First-principles data

Crystal & Symmetry & System & Functional & Remark & Formation enthalpy [eV] \\
\hline
Ca2ZrSnN4 & P2/m & V_Ca^0 (site 1 of 2), relative to the pure elements, supercell of 32 atoms & r²SCAN+D3(BJ)-ATM & - & 6.37 \\
ZrSn3S5Se3 & P3m1 & Se_Sn^0 (site 3 of 3), relative to the pure elements, supercell of 36 atoms & PET-MAD-S 1.6 (machine-learned potential) & doubtful: it includes the strain energy of another functional's geometry & 2.14 \\